Simulation summary

crystal; space group; system; theory; remark; ΔHf [eV/atom]
Hg2MgS3; Cm, monoclinic; chemically ordered, Cm; WC; doubtful: it includes the strain energy of another functional's geometry; -0.61
Sn2SeTe; Pmn2_1, orthorhombic; -; vdW-DF3-opt1; -; -0.36
HgCd7SeTe7; R3m, rhombohedral; -; PBEsol; -; -0.36
PuNi3; Pm-3m; -; PBEsol; doubtful; -0.16
Ga4GeO4; Cmc2_1, orthorhombic; -; PBEsol; -; -1.38
SrGeBr6; Fm-3m; -; rev-vdW-DF2; -; -1.06
ZnNiCo2Lu4; R-3m, rhombohedral; -; mBEEF; doubtful: it includes the strain energy of another functional's geometry; -0.30
Lu4P3Bi; Pm-3m, cubic; -; vdW-DF2; -; -1.19
CsAsF4; C2, monoclinic; -; HSE06; -; -2.50
ReSeTe; P6_3mc, hexagonal; -; r²SCAN; doubtful: it includes the strain energy of another functional's geometry; 0.04
SnSb3; R-3m; -; HSE06; doubtful: it includes the strain energy of another functional's geometry; 0.01
CdHgMg2Se4; P31m, trigonal; -; MS0; doubtful: it includes the strain energy of another functional's geometry; -0.90
PbAs; P-3m1, trigonal; -; vdW-DF-cx; doubtful: it includes the strain energy of another functional's geometry; 0.20
SnGe3Si6; Imm2, orthorhombic; -; MACE-MPA-0 (machine-learned potential); -; 0.05
Zn2AuPd5Ca8; Fmm2, orthorhombic; Fmm2-ordered, unlike-pair fraction 33%; PBEsol; -; -0.58
Co3Al2; R-3m; -; PBEsol; -; -0.27